ordered Zr0.5Ti0.5Si2 (100) (Pmma, #51), thickness t = 7.2 Å; MS0; E_vac − EF 4.32 eV
SnZnRhRu (110) (F-43m, #216), thickness t = 8.7 Å; HSE06; E_vac − EF 4.66 eV
MoTaS2Se2, I at the S position (next to 2 Mo and 1 Ta) in a sheet, substituted fraction x = 1/12; TASK (remark: doubtful); E_vac − EF 5.51 eV
Cu2LuSi2 (100) (I4/mmm, #139), thickness t = 7.7 Å; rev-vdW-DF2; E_vac − EF 4.44 eV
Pt3Co (11-20) (R-3m, #166), thickness t = 8.2 Å; HSE06; E_vac − EF 4.80 eV
Ir2RuW3 (101) (P4/mmm, #123), thickness t = 10.7 Å; r2SCAN; E_vac − EF 4.57 eV
ScPtIn2 (Cmcm), (001) surface, 11.4 Å film; HSE06; E_vac − EF 3.97 eV
Ir3FeRu, slab model of the (001) surface, roughly 10 angstroms thick, using the ordered phase's crystallographic axes; r2SCAN (remark: doubtful); E_vac − EF 5.26 eV
Ga3NiMg2 (010) (Cmcm, #63), thickness t = 8.5 Å; r2SCAN; E_vac − EF 3.93 eV
CoPTe (100) (P2_1/c, #14), thickness t = 11.5 Å; PBEsol; E_vac − EF 4.75 eV
Zn2IrMg (100) (I4/mmm, #139), thickness t = 5.7 Å; r²SCAN+SOC; E_vac − EF 4.41 eV
Ni2IrSb6 (11-20) (P-31m, #162), thickness t = 13.3 Å; r2SCAN; E_vac − EF 4.76 eV
Sn3Pt2 (11-20) (R-3c, #167), thickness t = 10.2 Å; HSE06; E_vac − EF 4.20 eV
VRh5, (010) film, about 11 Å thick, with Ru for the outermost Rh; LDA; E_vac − EF 5.06 eV
CrAsSe (P213), (001) surface, 6.0 Å film; PBEsol; E_vac − EF 4.68 eV
Mg4In3Ga (P4/mmm), (110) surface, 11.3 Å film; r²SCAN+rVV10; E_vac − EF 4.04 eV
Rh3Cr (0001) (P6_3/mmc, #194), thickness t = 8.4 Å; r2SCAN (remark: doubtful); E_vac − EF 4.87 eV
GeSiCSn (100) (Pmm2, #25), thickness t = 5.4 Å; HSE06; E_vac − EF 4.56 eV
ZrAu2Ga (Fm-3m), (110) surface, 7.0 Å film; HSE06; E_vac − EF 4.37 eV
NiFe2As (100) (I4/mmm, #139), thickness t = 7.0 Å; LDA; E_vac − EF 4.33 eV
SrSiV2O8 (11-20) (P-3, #147), thickness t = 7.9 Å; BEEF-vdW; E_vac − EF 5.95 eV
Zn2CuY3Mg3 (10-10) (P-62m, #189), thickness t = 12.8 Å; PBEsol; E_vac − EF 3.17 eV
AsSeCl, neutral vacant As site in a sheet, cell size N_atoms = 36; r2SCAN (remark: doubtful); E_vac − EF 5.79 eV
Sr3Pd2Sn3 (C2/m), (010) surface, 7.0 Å film; PBEsol; E_vac − EF 3.61 eV